First-principles data

Fe2Rh3Pt2 in #12 | HSE06 (remark: not the ground state) | calculated electronic band gap 0.00 eV
scandium sesquisulfide (Sc2S3) in #70 | PBEsol | V/N 20.5 Å³/atom